Computed values

ωB97X-D3(BJ) gives the gas-phase oxidative addition Rh(MeCp) + CH3CH2I → Rh(C2H5)(MeCp)I a C···I separation in the product after cleavage of this bond of 3.30 Å, a Mayer bond order between the formerly bonded C and I atoms in the product of 0.00, a distance between the newly bonded Rh and C atoms in the product of 2.03 Å, a Rh–C Mayer bond order in the product (new bond) of 0.91, a distance between the newly bonded Rh and I atoms in the product of 2.62 Å and a Rh–I Mayer bond order in the product (new bond) of 0.84.

ωB97X-D3(BJ) gives the gas-phase reaction of CoCl2 with CH3CH2I giving the oxidative-addition product Co(C2H5)Cl2I (remark: spin-contaminated; a ground state's spin is unsure) a C···I separation in the product after cleavage of this bond of 3.82 Å, a Mayer bond order between the formerly bonded C and I atoms in the product of 0.00, a distance between the newly bonded Co and C atoms in the product of 2.03 Å, a Co–C Mayer bond order in the product (new bond) of 0.70, a distance between the newly bonded Co and I atoms in the product of 2.60 Å and a Co–I Mayer bond order in the product (new bond) of 0.60.